Calculated properties

At the PBEsol+D3(BJ) level, Cd4MgSTe4 (space group R3m) shows a harmonic mean of the directional hole effective masses of 0.182 m_0.